First-principles data

RPBE//rev-vdW-DF2 predicts that the reaction Al(CH3)Cl2* → Al(CH3)Cl* + Cl* on Al/Sc-terminated Al3Sc(111) (remark: this method puts whole depositions too far uphill) has a reaction energy (each species adsorbed separately) of -0.23 eV.
optB88-vdW//rev-vdW-DF2 predicts that the H2O + Br → HBr + OH reaction with all species adsorbed on Mo(321) (remark: not checked against measurements) has a reaction energy (each species adsorbed separately) of 1.00 eV.
r2SCAN+rVV10//rev-vdW-DF2 predicts that Si2H6* + F* → SiH3SiH2* + HF* on Si-terminated RhSi(011) (MnP-type, b < a < c) (remark: not checked against measurements; an adsorbate has partly split) has a reaction energy (each species adsorbed separately) of 0.58 eV.
optB88-vdW//rev-vdW-DF2 predicts that the reaction cyclo[C(C(CH3)2)CHCHC(CH3)(O)CHCH]* → cyclo[C(C(CH2)(CH3))CHCHC(CH3)(O)CHCH]* + H* on Ru(10-11) (remark: not checked against measurements) has a reaction energy (each species adsorbed separately) of -0.44 eV.
rev-vdW-DF2 gives CH2CCH2* → CH2CCH* + H* on Al/Ir-terminated IrAl(110) (remark: not checked against measurements) a reaction energy (each species adsorbed separately) of -0.72 eV.
optB88-vdW//rev-vdW-DF2 predicts that CH2CHCCH(a) → CHCHCCH(a) + H(a) on the Rh(211) facet (remark: not checked against measurements) has a reaction energy (each species adsorbed separately) of 0.04 eV.
optB88-vdW//rev-vdW-DF2 predicts that the reaction IrF6* + BH2* → IrF5* + BH2F* on Ir(211) (remark: this method puts whole depositions too far uphill; a bond is so stretched that an adsorbate may be little more than its pieces) has a reaction energy (each species adsorbed separately) of -1.54 eV.
rev-vdW-DF2 gives *NbI5 + *SiCl3 → *NbI4 + *SiCl3I on Si-terminated NbSi2(10-12) (remark: this method puts whole depositions too far uphill; the surface itself rearranges) a reaction energy (each species adsorbed separately) of -0.01 eV.
r2SCAN+rVV10//rev-vdW-DF2 gives the reaction AlH(N(CH3)3)* → Al(N(CH3)3)* + H* on Al-terminated Al3Ti(110) (remark: this method puts whole depositions too far uphill) a reaction energy (each species adsorbed separately) of 0.10 eV.
RPBE//rev-vdW-DF2 gives bond scission in adsorbed N2H4 to give 2 NH2* on Cu(111) (remark: not checked against measurements) a reaction energy (each species adsorbed separately) of -0.66 eV.
RPBE//rev-vdW-DF2 gives the reaction Al(CH3CH(CH2)CH3)F2* → Al(CH3CH(CH2)CH3)F* + F* on Al/Co-terminated CoAl(110) (remark: this method puts whole depositions too far uphill) a reaction energy (each species adsorbed separately) of 0.50 eV.
rev-vdW-DF2 predicts that the elementary step cyclo[CCHCHCHCHCH]* + O* -> cyclo[CCHCHCCHCH]* + OH* on the W(110) surface (remark: not checked against measurements) has a reaction energy (each species adsorbed separately) of 1.18 eV.
RPBE//rev-vdW-DF2 gives the reaction CHCHCHCHCHC* → CHCHCH* + CHCHC* on N/Ti-terminated TiN(100) (remark: not checked against measurements) a reaction energy (each species adsorbed separately) of 1.23 eV.
RPBE//rev-vdW-DF2 predicts that the reaction MoCp2(NH)* → MoCp(NH)* + (Cp)* on Mo/N-terminated β-Mo2N(001) (remark: this method puts whole depositions too far uphill; the program warned about an electronic state) has a reaction energy (each species adsorbed separately) of -1.03 eV.
HSE06-D3(BJ)//r2SCAN+rVV10 predicts that the reaction OH* + Hthd → thd* + H2O (Hthd = 2,2,6,6-tetramethyl-3,5-heptanedione (enol)) on amorphous SiO2 with 4.1×10¹⁴ OH/cm² (1.45 nm² supercell) (remark: not checked against measurements; one patch of a glass that a learned potential made; the slab has a lower form) has a reaction energy (from the separated reactants to the adsorbed products) of -0.67 eV, a reaction energy (from the separated reactants to the separated products) of -0.32 eV and a desorption energy of the gaseous product of 0.35 eV.
rev-vdW-DF2//r2SCAN+rVV10 predicts that the etch step *NbBr3 + *Br → NbBr4(g) (the Nb is an adatom, and takes Br from the terrace) on Nb(110) with its terrace covered by 0.8 Br per nm² (1.23 nm² surface cell) (remark: not checked against measurements; the open-shell product is less sure) has a reaction energy (to the separated products) of 6.28 eV, a desorption energy of the gaseous product of 6.00 eV and a desorption energy of the gaseous product (from its lowest adsorbed form found) of 6.07 eV.